DFT results

At the PBE level, Pt3NiSi4 (Pm) ((001) in-plane biaxial strain of -1.5%) shows a longest distance from Ni to its first shell of neighbours of 2.892 Å and a strain normal to the (001) plane of 1.580 %.
At the PBEsol level, Fe2CoNi (Pmm2) shows a longest distance from Ni to its first shell of neighbours of 2.502 Å.
According to PBEsol, HfNiSi2 (Pmn21) has a longest distance from Ni to its first shell of neighbours of 2.580 Å.
At the PBEsol level, FeNiB (Fmmm) shows a longest distance from Ni to its first shell of neighbours of 2.111 Å.
At the LDA level, Pt4PdNi3Si8 (Pm) ((001) in-plane biaxial strain of -2.4%) shows a longest distance from Ni to its first shell of neighbours of 2.870 Å and a strain normal to the (001) plane of 2.698 %.
At the PBE level, Pt3NiGe2Si2 (Pm) (uniaxially strained by +1.2% along [010]) shows a longest distance from Ni to its first shell of neighbours of 3.023 Å and a mean transverse strain of -0.419 %.
According to PBE, Ni3Zn3Sn2 (Pmm2) (-1% uniaxial strain along [001]) has a longest distance from Ni to its first shell of neighbours of 3.189 Å and a mean transverse strain of 0.387 %.
At the PBEsol level, PtNi3GeSi3 (Pm) (-1% biaxial strain in the (001) plane) shows a longest distance from Ni to its first shell of neighbours of 2.823 Å and a strain normal to the (001) plane of 1.037 %.
According to PBEsol, NiAl7 (C2/m) (-0.75% biaxial strain in the (001) plane) has a longest distance from Ni to its first shell of neighbours of 2.800 Å and a strain normal to the (001) plane of 0.626 %.
At the PBEsol level, FePtPdNi (P2/m) (+1.5% uniaxial strain along [100]) shows a longest distance from Ni to its first shell of neighbours of 2.679 Å and a mean transverse strain of -0.429 %.
According to PBEsol, MnNiF4 (Cmmm) ((001) in-plane biaxial strain of +2%) has a longest distance from Ni to its first shell of neighbours of 2.030 Å and a strain normal to the (001) plane of -1.858 %.
According to PBEsol, ordered NiGe0.5Si0.5 (Pmm2) ((001) in-plane biaxial strain of +2%) has a longest distance from Ni to its first shell of neighbours of 2.724 Å and a strain normal to the (001) plane of -1.365 %.
According to PBE, Ni3Au2Cd3 (Pmmm) has a longest distance from Ni to its first shell of neighbours of 2.944 Å.
According to r2SCAN, YNiC2 (Amm2) ((001) in-plane biaxial strain of -3%) has a longest distance from Ni to its first shell of neighbours of 1.984 Å and a strain normal to the (001) plane of 2.208 %.
At the PBEsol level, MnP-type nickel monosilicide (uniaxially strained by +0.5% along [010]) shows a longest distance from Ni to its first shell of neighbours of 2.661 Å and a mean transverse strain of -0.203 %.
According to PBE, Fe3Pt6Ni2Ag (C2/m) ((010) in-plane biaxial strain of +2.4%) has a longest distance from Ni to its first shell of neighbours of 2.862 Å and a strain normal to the (010) plane of -1.687 %.
According to r2SCAN, Ni3Cu3Sn2 (Pmm2) has a longest distance from Ni to its first shell of neighbours of 2.724 Å.
At the PBE level, Co3Ni5B4 (Amm2) (under 2 GPa) shows a longest distance from Ni to its first shell of neighbours of 2.705 Å and a change in volume of -0.760 %.
At the PBEsol level, NiCu (Pmmn) ((001) in-plane biaxial strain of -0.75%) shows a longest distance from Ni to its first shell of neighbours of 2.520 Å and a strain normal to the (001) plane of 0.738 %.
According to PBEsol, Ag2NiSn (Pmmn) (under 10 GPa) has a longest distance from Ni to its first shell of neighbours of 2.868 Å and a change in volume of -6.548 %.
According to PBE, PdNi3Ge4 (Pm) (uniaxially strained by +2% along [010]) has a longest distance from Ni to its first shell of neighbours of 2.899 Å and a mean transverse strain of -0.753 %.
At the PBEsol level, FePtNi6 (Pmm2) ((010) in-plane biaxial strain of -1%) shows a longest distance from Ni to its first shell of neighbours of 2.628 Å and a strain normal to the (010) plane of 1.063 %.
At the PBE level, Mn2CoNi (Pmmm) (under 8 GPa) shows a longest distance from Ni to its first shell of neighbours of 2.488 Å and a change in volume of -4.245 %.
According to PBE, Ni4ZnO5 (Immm) has a longest distance from Ni to its first shell of neighbours of 2.143 Å.